Cs2AgGdBr6 (space group Fm-3m), 155Gd Mössbauer spectrum by r²SCAN+rVV10 -> Gd IS (vs. SmPd<sub>3</sub> source) 0.51 mm/s, gadolinium nuclear quadrupole coupling e²Qq 0.00 mm/s
Gd4Co3Ga16 (space group P4/mmm), 155Gd Mössbauer spectrum by DFT (r2SCAN) -> Gd IS (vs. SmPd<sub>3</sub> source) 0.58 mm/s, gadolinium nuclear quadrupole coupling e²Qq 1.78 mm/s, electric field gradient (EFG) V<sub>zz</sub> at gadolinium nuclei 4.04 ×10²¹ V/m², electric field gradient asymmetry η at the gadolinium nucleus 0.91
Gd2Re3Si5 (space group P4/mnc), 155Gd Mössbauer spectrum by DFT (r2SCAN) -> Gd IS (vs. SmPd<sub>3</sub> source) 0.54 mm/s, gadolinium nuclear quadrupole coupling e²Qq 5.70 mm/s, electric field gradient (EFG) V<sub>zz</sub> at gadolinium nuclei 13.0 ×10²¹ V/m², electric field gradient asymmetry η at the gadolinium nucleus 0.25
AgGd<sub>2</sub> (space group I4/mmm), 155Gd Mössbauer resonance by DFT (r2SCAN) -> Gd IS (vs. SmPd<sub>3</sub> source) 0.17 mm/s, gadolinium nuclear quadrupole coupling e²Qq 0.47 mm/s, electric field gradient (EFG) V<sub>zz</sub> at gadolinium nuclei 1.07 ×10²¹ V/m², electric field gradient asymmetry η at the gadolinium nucleus 0.00
GdC2 (space group I4/mmm), 155Gd Mössbauer spectrum by DFT (r2SCAN) -> Gd IS (vs. SmPd<sub>3</sub> source) 0.61 mm/s, gadolinium nuclear quadrupole coupling e²Qq -10.57 mm/s, electric field gradient (EFG) V<sub>zz</sub> at gadolinium nuclei -24.0 ×10²¹ V/m², electric field gradient asymmetry η at the gadolinium nucleus 0.00
FrGdZnTe3 (space group Cmcm), 155Gd Mössbauer spectrum by r²SCAN+rVV10 -> Gd IS (vs. SmPd<sub>3</sub> source) 0.54 mm/s, gadolinium nuclear quadrupole coupling e²Qq 2.23 mm/s, electric field gradient (EFG) V<sub>zz</sub> at gadolinium nuclei 5.07 ×10²¹ V/m², electric field gradient asymmetry η at the gadolinium nucleus 0.23
KGdCu2F8 (space group I422), 155Gd Mössbauer spectrum by DFT (r2SCAN) -> Gd IS (vs. SmPd<sub>3</sub> source) 0.62 mm/s, gadolinium nuclear quadrupole coupling e²Qq 2.38 mm/s, electric field gradient (EFG) V<sub>zz</sub> at gadolinium nuclei 5.42 ×10²¹ V/m², electric field gradient asymmetry η at the gadolinium nucleus 0.00
GdPd<sub>2</sub>Si<sub>2</sub> (space group I4/mmm), 155Gd Mössbauer resonance by DFT (r2SCAN) -> Gd IS (vs. SmPd<sub>3</sub> source) 0.57 mm/s, gadolinium nuclear quadrupole coupling e²Qq 0.05 mm/s, electric field gradient (EFG) V<sub>zz</sub> at gadolinium nuclei 0.118 ×10²¹ V/m², electric field gradient asymmetry η at the gadolinium nucleus 0.84